| compound | symmetry | case | functional | remark | result |
|---|---|---|---|---|---|
| α-As₂Te₃ | - | nickel on the arsenic site, on the 4i site with 6 Te neighbours at a mean 2.88 Å | r2SCAN+rVV10 with HSE06 band edges | a charge may not be stable; this method missed its lab check on levels | ZPL position for hole capture by a center of charge -1 0.43 eV; structural relaxation energy after a defect of charge -1 captures a hole 0.23 eV; mean phonon energy of the q → q + 1 hole-capture transition with q = -1 10 meV; S (Huang–Rhys, lower bound) for h⁺ capture at q = -1 23.6; classical barrier for nonradiative hole capture in charge state -1 0.05 eV |
| t-HfO₂ | - | vanadium on the hafnium site | DD-RSH-CAM | a charge may not be stable; this method missed its lab check on levels | no-phonon line energy for electron trapping by the defect in charge state 0 4.38 eV; E_rel (e⁻ capture at q = 0) 1.70 eV; mean energy of the phonons coupled to electron capture by a center of charge 0 76 meV; lower limit on the Huang–Rhys factor for electron capture by a center of charge 0 22.5; classical electron capture barrier ΔEb (initial charge 0) 1.05 eV; luminescence band maximum for radiative capture of an electron by the defect with charge 0 2.68 eV |
| AlGa₇As₈ | No. 216 | ruthenium on the aluminum site, an ordered alloy | DD-RSH-CAM | - | no-phonon line energy for electron trapping by the defect in charge state +1 1.04 eV |
| zeta-Nb₂O₅ | - | strontium on the niobium site | HSE06 hybrid DFT | a charge may not be stable | no-phonon line energy for electron trapping by the defect in charge state 0 2.37 eV; E_rel (e⁻ capture at q = 0) 1.33 eV; mean energy of the phonons coupled to electron capture by a center of charge 0 86 meV; lower limit on the Huang–Rhys factor for electron capture by a center of charge 0 15.6; classical electron capture barrier ΔEb (initial charge 0) 0.20 eV; luminescence band maximum for radiative capture of an electron by the defect with charge 0 1.04 eV |
| InAl3P4 | P-43m | interstitial B, an ordered alloy | HSE06 hybrid DFT | a lower state may be missing; a charge may not be stable; this method missed its lab check on levels | ZPL position for hole capture by a center of charge 0 1.72 eV; structural relaxation energy after a defect of charge 0 captures a hole 0.15 eV; mean phonon energy of the q → q + 1 hole-capture transition with q = 0 55 meV; S (Huang–Rhys, lower bound) for h⁺ capture at q = 0 2.7; classical barrier for nonradiative hole capture in charge state 0 4.11 eV; peak emission energy Eem for hole capture at charge 0 (if radiative) 1.57 eV |
| Al₃InAs₄ | No. 215 | lead on the aluminum site, an ordered alloy | HSE06 hybrid DFT | this method missed its lab check on levels | ZPL position for hole capture by a center of charge 0 1.41 eV; structural relaxation energy after a defect of charge 0 captures a hole 0.21 eV; mean phonon energy of the q → q + 1 hole-capture transition with q = 0 29 meV; S (Huang–Rhys, lower bound) for h⁺ capture at q = 0 7.3; classical barrier for nonradiative hole capture in charge state 0 1.72 eV; peak emission energy Eem for hole capture at charge 0 (if radiative) 1.20 eV |
| CdMg₃Te₄ | No. 215 | iron on the magnesium site, an ordered alloy | DD-RSH-CAM | this method missed its lab check on levels | no-phonon line energy for electron trapping by the defect in charge state +1 3.07 eV; E_rel (e⁻ capture at q = +1) 0.27 eV; mean energy of the phonons coupled to electron capture by a center of charge +1 24 meV; lower limit on the Huang–Rhys factor for electron capture by a center of charge +1 11.2; classical electron capture barrier ΔEb (initial charge +1) 7.15 eV; luminescence band maximum for radiative capture of an electron by the defect with charge +1 2.80 eV |
| AlInP₂ | No. 115 | germanium on the phosphorus site | DD-RSH-CAM | this method missed its lab check on levels | no-phonon line energy for electron trapping by the defect in charge state 0 1.61 eV; E_rel (e⁻ capture at q = 0) 0.30 eV; mean energy of the phonons coupled to electron capture by a center of charge 0 29 meV; lower limit on the Huang–Rhys factor for electron capture by a center of charge 0 10.4; classical electron capture barrier ΔEb (initial charge 0) 1.40 eV; luminescence band maximum for radiative capture of an electron by the defect with charge 0 1.30 eV |
| cubic BAs | - | potassium on the boron site | HSE06 hybrid DFT | not converged with the cell's size | ZPL position for hole capture by a center of charge -1 0.94 eV |
| Al₂SbAs | No. 115 | carbon on the aluminum site, an ordered alloy | r2SCAN+rVV10 with HSE06 band edges | this method missed its lab check on levels | ZPL position for hole capture by a center of charge 0 0.81 eV; structural relaxation energy after a defect of charge 0 captures a hole 0.12 eV; mean phonon energy of the q → q + 1 hole-capture transition with q = 0 32 meV; S (Huang–Rhys, lower bound) for h⁺ capture at q = 0 3.8; classical barrier for nonradiative hole capture in charge state 0 0.98 eV; emission bandwidth at room temperature for hole capture by a center of charge 0 0.20 eV |
| hexagonal La₂O₃ | No. 164 | manganese interstitial defect | HSE06 hybrid DFT | a lower state may be missing; this method missed its lab check on levels | no-phonon line energy for electron trapping by the defect in charge state +3 3.34 eV; E_rel (e⁻ capture at q = +3) 1.91 eV; mean energy of the phonons coupled to electron capture by a center of charge +3 58 meV; lower limit on the Huang–Rhys factor for electron capture by a center of charge +3 33.0; classical electron capture barrier ΔEb (initial charge +3) 0.27 eV; luminescence band maximum for radiative capture of an electron by the defect with charge +3 1.43 eV |
| GaAl7N8 | Cm | Nb on Al's site, an ordered alloy, on the 4b site with 4 N neighbours at a mean 1.89 Å | r2SCAN with HSE06 band edges | - | ZPL position for hole capture by a center of charge +1 2.86 eV; structural relaxation energy after a defect of charge +1 captures a hole 0.78 eV; mean phonon energy of the q → q + 1 hole-capture transition with q = +1 86 meV; S (Huang–Rhys, lower bound) for h⁺ capture at q = +1 9.0; classical barrier for nonradiative hole capture in charge state +1 1.40 eV; emission bandwidth at room temperature for hole capture by a center of charge +1 0.63 eV |
| zinc-blende BP | No. 216 | manganese interstitial defect | HSE06 hybrid DFT | a lower state may be missing; this method missed its lab check on levels | ZPL position for hole capture by a center of charge 0 1.00 eV; structural relaxation energy after a defect of charge 0 captures a hole 0.07 eV; peak emission energy Eem for hole capture at charge 0 (if radiative) 0.93 eV; emission bandwidth at room temperature for hole capture by a center of charge 0 0.14 eV |
| alpha-AlF3 | R-3c | Ca on Al's site | DD-RSH-CAM | this method missed its lab check on levels | no-phonon line energy for electron trapping by the defect in charge state 0 10.97 eV; E_rel (e⁻ capture at q = 0) 4.00 eV; mean energy of the phonons coupled to electron capture by a center of charge 0 35 meV; lower limit on the Huang–Rhys factor for electron capture by a center of charge 0 115.5; classical electron capture barrier ΔEb (initial charge 0) 3.05 eV; luminescence band maximum for radiative capture of an electron by the defect with charge 0 6.98 eV |
| Ge4SeS3 | P-1 | C on S's site, an ordered alloy, on the 2i site with 3 Ge neighbours at a mean 2.43 Å | DD-RSH-CAM | a charge may not be stable | no-phonon line energy for electron trapping by the defect in charge state -1 1.09 eV; E_rel (e⁻ capture at q = -1) 0.25 eV; mean energy of the phonons coupled to electron capture by a center of charge -1 31 meV; lower limit on the Huang–Rhys factor for electron capture by a center of charge -1 8.2; classical electron capture barrier ΔEb (initial charge -1) 0.69 eV; luminescence band maximum for radiative capture of an electron by the defect with charge -1 0.83 eV |
| ZrHfO₄ | No. 4 | silver on the hafnium site, an ordered alloy | r2SCAN with HSE06 band edges | - | ZPL position for hole capture by a center of charge -3 2.98 eV; structural relaxation energy after a defect of charge -3 captures a hole 0.91 eV; mean phonon energy of the q → q + 1 hole-capture transition with q = -3 59 meV; S (Huang–Rhys, lower bound) for h⁺ capture at q = -3 15.4; classical barrier for nonradiative hole capture in charge state -3 1.18 eV; emission bandwidth at room temperature for hole capture by a center of charge -3 0.60 eV |
| MgAl2O4 spinel | Fd-3m | interstitial Fe | DD-RSH-CAM | a lower state may be missing; this method missed its lab check on levels | no-phonon line energy for electron trapping by the defect in charge state +3 5.46 eV; E_rel (e⁻ capture at q = +3) 1.51 eV; mean energy of the phonons coupled to electron capture by a center of charge +3 74 meV; classical electron capture barrier ΔEb (initial charge +3) 2.57 eV; luminescence band maximum for radiative capture of an electron by the defect with charge +3 3.94 eV; 300 K emission peak width (FWHM) for capture of a CBM electron by the +3 charge state 0.84 eV |
| rhombohedral NbLiO₃ | No. 161 | iron on the niobium site | r2SCAN with HSE06 band edges | this method missed its lab check on levels | no-phonon line energy for electron trapping by the defect in charge state 0 2.77 eV; E_rel (e⁻ capture at q = 0) 1.09 eV; mean energy of the phonons coupled to electron capture by a center of charge 0 75 meV; lower limit on the Huang–Rhys factor for electron capture by a center of charge 0 14.5; classical electron capture barrier ΔEb (initial charge 0) 0.65 eV; 300 K emission peak width (FWHM) for capture of a CBM electron by the 0 charge state 0.71 eV |
| Al₃YN₄ | No. 8 | cadmium on the aluminum site, an ordered alloy, on the 2a site with 4 N neighbours at a mean 1.96 Å | HSE06 hybrid DFT | not checked against measurements | no-phonon line energy for electron trapping by the defect in charge state 0 3.09 eV; E_rel (e⁻ capture at q = 0) 0.55 eV; mean energy of the phonons coupled to electron capture by a center of charge 0 64 meV; lower limit on the Huang–Rhys factor for electron capture by a center of charge 0 8.7; classical electron capture barrier ΔEb (initial charge 0) 2.90 eV; luminescence band maximum for radiative capture of an electron by the defect with charge 0 2.54 eV |
| zinc-blende AlP | No. 216 | palladium on the aluminum site | DD-RSH-CAM | - | no-phonon line energy for electron trapping by the defect in charge state 0 1.31 eV; E_rel (e⁻ capture at q = 0) 0.26 eV; mean energy of the phonons coupled to electron capture by a center of charge 0 39 meV; lower limit on the Huang–Rhys factor for electron capture by a center of charge 0 6.8; classical electron capture barrier ΔEb (initial charge 0) 1.04 eV; luminescence band maximum for radiative capture of an electron by the defect with charge 0 1.05 eV |
| hafnon (HfSiO₄) | - | cadmium on the hafnium site | r2SCAN with HSE06 band edges + a polaron self-interaction correction | a charge may not be stable | no-phonon line energy for electron trapping by the defect in charge state -1 5.76 eV; E_rel (e⁻ capture at q = -1) 1.11 eV; mean energy of the phonons coupled to electron capture by a center of charge -1 73 meV; lower limit on the Huang–Rhys factor for electron capture by a center of charge -1 15.3; classical electron capture barrier ΔEb (initial charge -1) 4.84 eV; 300 K emission peak width (FWHM) for capture of a CBM electron by the -1 charge state 0.71 eV |
| AlGa₃P₄ | No. 215 | rhodium on the aluminum site, an ordered alloy | HSE06 hybrid DFT | a lower state may be missing; a charge may not be stable | no-phonon line energy for electron trapping by the defect in charge state +1 1.42 eV; E_rel (e⁻ capture at q = +1) 0.24 eV; mean energy of the phonons coupled to electron capture by a center of charge +1 27 meV; lower limit on the Huang–Rhys factor for electron capture by a center of charge +1 8.7; classical electron capture barrier ΔEb (initial charge +1) 1.47 eV; luminescence band maximum for radiative capture of an electron by the defect with charge +1 1.18 eV |
| rhombohedral perovskite AlLaO₃ | - | platinum on the lanthanum site | DD-RSH-CAM | - | ZPL position for hole capture by a center of charge -1 3.21 eV; structural relaxation energy after a defect of charge -1 captures a hole 1.29 eV; mean phonon energy of the q → q + 1 hole-capture transition with q = -1 63 meV; S (Huang–Rhys, lower bound) for h⁺ capture at q = -1 20.4; classical barrier for nonradiative hole capture in charge state -1 0.72 eV; peak emission energy Eem for hole capture at charge -1 (if radiative) 1.92 eV |
| corundum-type Ga₂O₃ | - | manganese interstitial defect | DD-RSH-CAM | a lower state may be missing; this method missed its lab check on levels | ZPL position for hole capture by a center of charge +2 3.10 eV; structural relaxation energy after a defect of charge +2 captures a hole 1.67 eV; mean phonon energy of the q → q + 1 hole-capture transition with q = +2 66 meV; S (Huang–Rhys, lower bound) for h⁺ capture at q = +2 25.2; classical barrier for nonradiative hole capture in charge state +2 0.31 eV; peak emission energy Eem for hole capture at charge +2 (if radiative) 1.43 eV |
| 1T-HfS₂ | No. 164 | cadmium on the hafnium site | DD-RSH-CAM | not converged with the cell's size; a charge may not be stable | no-phonon line energy for electron trapping by the defect in charge state -1 1.45 eV; E_rel (e⁻ capture at q = -1) 0.28 eV; mean energy of the phonons coupled to electron capture by a center of charge -1 25 meV; lower limit on the Huang–Rhys factor for electron capture by a center of charge -1 11.1; classical electron capture barrier ΔEb (initial charge -1) 1.21 eV; luminescence band maximum for radiative capture of an electron by the defect with charge -1 1.17 eV |
| Al₇BN₈ | No. 8 | niobium on the aluminum site, an ordered alloy, on the 4b site with 4 N neighbours at a mean 1.90 Å | DD-RSH-CAM | - | ZPL position for hole capture by a center of charge +1 3.43 eV; structural relaxation energy after a defect of charge +1 captures a hole 1.39 eV; mean phonon energy of the q → q + 1 hole-capture transition with q = +1 68 meV; S (Huang–Rhys, lower bound) for h⁺ capture at q = +1 20.3; classical barrier for nonradiative hole capture in charge state +1 0.75 eV; peak emission energy Eem for hole capture at charge +1 (if radiative) 2.04 eV |
| cubic Dy₂O₃ | - | sodium on the dysprosium site, on the 8a site with 6 O neighbours at a mean 2.28 Å | r2SCAN with HSE06 band edges + a polaron self-interaction correction | - | no-phonon line energy for electron trapping by the defect in charge state -1 3.98 eV; E_rel (e⁻ capture at q = -1) 1.10 eV; mean energy of the phonons coupled to electron capture by a center of charge -1 45 meV; lower limit on the Huang–Rhys factor for electron capture by a center of charge -1 24.3; classical electron capture barrier ΔEb (initial charge -1) 1.89 eV; 300 K emission peak width (FWHM) for capture of a CBM electron by the -1 charge state 0.63 eV |
| rhombohedral MoS₂ | - | barium on the molybdenum site | DD-RSH-CAM | - | ZPL position for hole capture by a center of charge -2 0.92 eV; structural relaxation energy after a defect of charge -2 captures a hole 0.05 eV; peak emission energy Eem for hole capture at charge -2 (if radiative) 0.87 eV; emission bandwidth at room temperature for hole capture by a center of charge -2 0.12 eV |
| Zn₄SeS₃ | No. 215 | arsenic interstitial defect, an ordered alloy | r2SCAN with HSE06 band edges | a lower state may be missing | no-phonon line energy for electron trapping by the defect in charge state +1 1.74 eV; E_rel (e⁻ capture at q = +1) 1.74 eV |
| paratellurite (TeO₂) | - | lithium on the tellurium site | r2SCAN with HSE06 band edges | - | no-phonon line energy for electron trapping by the defect in charge state -1 2.44 eV; E_rel (e⁻ capture at q = -1) 1.60 eV; mean energy of the phonons coupled to electron capture by a center of charge -1 55 meV; lower limit on the Huang–Rhys factor for electron capture by a center of charge -1 29.3; classical electron capture barrier ΔEb (initial charge -1) 0.11 eV; 300 K emission peak width (FWHM) for capture of a CBM electron by the -1 charge state 0.79 eV |
| alpha-NbO₂ | No. 88 | sodium interstitial defect | HSE06 hybrid DFT | a lower state may be missing; this method missed its lab check on levels | ZPL position for hole capture by a center of charge 0 1.22 eV; structural relaxation energy after a defect of charge 0 captures a hole 0.35 eV; mean phonon energy of the q → q + 1 hole-capture transition with q = 0 75 meV; S (Huang–Rhys, lower bound) for h⁺ capture at q = 0 4.7; classical barrier for nonradiative hole capture in charge state 0 0.53 eV; peak emission energy Eem for hole capture at charge 0 (if radiative) 0.87 eV |
| Zn₇MgSe₈ | No. 216 | aluminum interstitial defect, an ordered alloy | r2SCAN with HSE06 band edges | a lower state may be missing; the guest may have taken a host atom's site | ZPL position for hole capture by a center of charge +1 1.27 eV; structural relaxation energy after a defect of charge +1 captures a hole 0.61 eV; emission bandwidth at room temperature for hole capture by a center of charge +1 0.44 eV |